compound  symmetry  theory  result
CaPdBi  #62  r²SCAN  volume 24.2 Å³ per atom
Mg15Zn4O19  R-3  HSE06  calculated least direct gap 5.25 eV; density 4.33 g/cm³; energy above competing phases 25 meV/atom